rhombohedral Li2ZrMoO6 (R3, no. 146) by HSE06 hybrid DFT → cell volume per atom 11 Å3/atom
orthorhombic LiCaGe (Pnma, no. 62) by r2SCAN meta-GGA → cell volume per atom 21 Å3/atom